C15 TiCo$_{2}$, point defect In$_{Co}$, 1/16 substitution
functional: PBEsol
density of states N(E) averaged over approximately E$_{F}$ ± 0.4 eV: 1.407 states/eV per atom
spin polarization around the Fermi energy: -3.35 %
net magnetic moment of the simulation cell (spin only): 1.246 μ_B
max. atomic spin moment m$_{s}$: 0.144 μ_B

rhombohedral Ni$_{5}$Sn (space group R32, #155)
functional: PBEsol
density of states N(E) averaged over approximately E$_{F}$ ± 0.4 eV: 1.514 states/eV per atom
spin polarization around the Fermi energy: -5.99 %
max. atomic spin moment m$_{s}$: 0.096 μ_B